Computed values

formula  symmetry  system  method  remark  result
N1 Ti1  Fm-3m, cubic  nickel impurity atoms dissolved, chemical-potential range limited by precipitation of the pure elements or by vacancies forming spontaneously, without other compounds as competing phases  optB86b-vdW on r2SCAN geometries  the same calculation in r2SCAN missed its lab check; may not be converged with the cell's size; this route is in doubt  equilibrium activation energy Q for diffusion via Ti vacancies in the Ti-rich limit, measured from its lowest-energy site 6.34 eV; equilibrium activation energy for diffusion by the Ti vacancy mechanism, relative to its most stable site (N-rich limit) 2.39 eV
Si3 Ti5  P6_3/mcm, hexagonal  lithium impurity atoms dissolved, chemical-potential range limited by precipitation of the pure elements or by vacancies forming spontaneously, without other compounds as competing phases  PBEsol on r2SCAN geometries  the same calculation in r2SCAN missed its lab check  equilibrium activation energy Q for diffusion via Ti vacancies in the Ti-rich limit, measured from its lowest-energy site 5.54 eV; equilibrium activation energy for diffusion by the Ti vacancy mechanism, relative to its most stable site (Si-rich limit) 4.09 eV